DFT results

Within r2SCAN, cubic lead titanate [Pm-3m, cubic] (relaxed from Pm-3m) (remark: doubtful: it includes the strain energy of another functional's geometry) is found to have an energy per atom referenced to the P4mm structure of 27.54 meV atom⁻¹.